DFT results

N_O defect near the interface between amorphous HfO2 and the amorphous InGaZn4O7 beneath it (6.5 Å into the amorphous InGaZn4O7 from interface 2, at a site bonded to 1 Ga + 1 In + 2 Zn) was studied in TASK (remark: one site in one model; a metastable level in HSE06; includes a wider rearrangement of the stack; not converged with the cell's size; an unsure charge correction; the same calculation in HSE06 missed its lab check), where its E(+5/+4) − E_V, with E_V of amorphous InGaZn4O7 equals 1.16 eV.

Within HSE06, O interstitial near the amorphous Al2O3/amorphous InGaZn4O7 interface (5.1 Å into the amorphous Al2O3 from interface 1, bonded to 3 Al at charge 0, bonded to 3 Al at charge -2) (remark: one site in one model; the defect moves or rebonds away from this site; this method missed its lab check) is found to have an E(0/-1) − E_V, with E_V of amorphous InGaZn4O7 of 1.89 eV, a separation between the amorphous InGaZn4O7 conduction-band edge and the 0/-1 trap level, E_C − E_t of 0.58 eV, an E(0/-1) − E_V, with E_V of amorphous Al2O3 of 2.04 eV and a separation between the amorphous Al2O3 conduction-band edge and the 0/-1 trap level, E_C − E_t of 3.40 eV.